Relaxed structures from a DFT study of the aqueous cleavage of the Zr-N bond of ZrF3-NH2 (a cluster model of the oxidised surface of a nitride of Zr) by water; 3 further explicit waters, hydrolysis

They can include metastable forms and fragments. Learned potentials proposed many of the starting structures.

The reactants' complex (3 F, 10 H, 1 N, 4 O and 1 Zr atoms, singlet), relaxed in B3LYP-D4 in a continuum of water:
19
pbc="F F F"
F -0.856 -3.223 0.729
Zr -1.167 -1.315 0.241
F 0.364 -1.28 -1.093
F -2.249 -0.858 1.86
N -1.158 1.027 -0.187
O 0.531 -0.711 1.643
O 2.202 1.175 0.899
O 2.025 0.72 -1.779
O -2.634 -1.479 -1.032
H -1.104 1.231 -1.189
H -0.37 1.512 0.25
H -2.009 1.483 0.156
H 0.297 -0.546 2.57
H 2.222 1.092 -0.09
H 1.525 1.402 -2.254
H 1.208 -0.007 1.388
H 1.387 -0.017 -1.644
H 3.119 1.053 1.188
H -3.332 -1.258 -1.658

The products' complex (3 F, 10 H, 1 N, 4 O and 1 Zr atoms, singlet), relaxed in B3LYP-D4 in a continuum of water:
19
pbc="F F F"
F 1.095 1.058 0.895
Zr 0.986 -0.979 1.133
F 2.911 -1.12 0.513
F 0.81 -2.981 1.047
N -0.378 2.388 -0.978
O -1.092 -0.769 1.05
O 0.736 -1.055 -1.211
O -1.758 -0.013 -1.373
O 1.299 -0.907 3.105
H 0.248 1.995 -0.24
H 0.179 2.696 -1.783
H -1.644 -1.464 1.437
H -0.902 3.188 -0.607
H 1.421 -0.646 -1.764
H -0.135 -0.714 -1.53
H -2.571 -0.384 -1.746
H -1.692 -0.327 -0.419
H 1.524 -1.598 3.743
H -1.036 1.632 -1.269
